monoclinic GeHfSiN4 (space group P21/m) by HSE06 (remark: doubtful: it includes the strain energy of another functional's geometry) -> mixing enthalpy with respect to P21/m GeSi2N4 and P21/m GeHf2N4 62.2 meV/atom